Simulation summary

Calculations on monoclinic Al6 S7 in P2_1/m, #11 with PBEsol yield a formation energy of -0.9 eV per atom.